First-principles data

VMnP (space group P4/nmm) by DFT-PBEsol → electronic DOS in a window of about ±0.2 eV centered on the Fermi energy 0.791 states/eV per atom, spin polarization ratio near the Fermi energy -27.59 %, maximum site-projected spin moment 1.464 μ_B
rock-salt ErSb (space group Fm-3m), -2% biaxial strain in the (111) plane by RPBE → electronic DOS in a window of about ±0.2 eV centered on the Fermi energy 4.076 states/eV per atom, avg. Fermi velocity v_F 0.643 10⁵ m/s, spin polarization ratio near the Fermi energy -93.28 %, maximum site-projected spin moment 2.698 μ_B; vs lab value: unstrained ErSb (Fm-3m): ordered moment = 7 μB (for Er)
PtNiSi2 (space group Pmn2_1), (001) in-plane biaxial strain of -2.4% by DFT-PBE → electronic DOS in a window of about ±0.2 eV centered on the Fermi energy 0.310 states/eV per atom
CuAg2Sn (space group Fm-3m) by revTPSS → electronic DOS in a window of about ±0.2 eV centered on the Fermi energy 0.218 states/eV per atom, avg. Fermi velocity v_F 11.97 10⁵ m/s
ZrHfN2 (space group Pmmn) by DFT-PBE → electronic DOS in a window of about ±0.2 eV centered on the Fermi energy 0.274 states/eV per atom
InBiNF (space group P3m1) by r²SCAN+D4 → electronic DOS in a window of about ±0.2 eV centered on the Fermi energy 0.165 states/eV per atom, avg. Fermi velocity v_F 11.22 10⁵ m/s
In2GaBSb4 (space group Pm) by DFT-PBEsol → electronic DOS in a window of about ±0.2 eV centered on the Fermi energy 0.062 states/eV per atom
ZrWSe3Te (space group P3m1) by PBE+D3(BJ) → electronic DOS in a window of about ±0.2 eV centered on the Fermi energy 0.506 states/eV per atom, free-carrier plasma energy averaged over all directions 2.341 eV, basal-plane Drude plasma energy ħω_p 2.866 eV, product of resistivity and electron mean free path, averaged over directions 29.23 10⁻¹⁶ Ω m², bulk resistivity × MFP, basal plane 19.51 10⁻¹⁶ Ω m²
Y2NP (space group R-3m), uniaxially strained by -0.8% along [1-100] by DFT-PBEsol → electronic DOS in a window of about ±0.2 eV centered on the Fermi energy 0.140 states/eV per atom, energy relative to the unstrained structure 0.576 meV per atom, uniaxial normal stress (compression negative) -1.234 GPa
AgAl (space group P-6m2), (0001) in-plane biaxial strain of +2% by PBE+SOC → electronic DOS in a window of about ±0.2 eV centered on the Fermi energy 0.262 states/eV per atom, avg. Fermi velocity v_F 9.618 10⁵ m/s
Ga3PSb2 (space group I4/mmm) by r²SCAN+rVV10 → electronic DOS in a window of about ±0.2 eV centered on the Fermi energy 0.450 states/eV per atom
WAs (space group I4_1md), in the unit cell of TaAs by PW91 → electronic DOS in a window of about ±0.2 eV centered on the Fermi energy 0.684 states/eV per atom, avg. Fermi velocity v_F 3.806 10⁵ m/s